Calculated properties

* AlAu₆Ga₂Sr₃Zn₃ (F222): DFT (r2SCAN) average volume per atom 21.5 Å³ per atom
* In₂MgRh (Cmcm): DFT (PBEsol) average volume per atom 19.7 Å³ per atom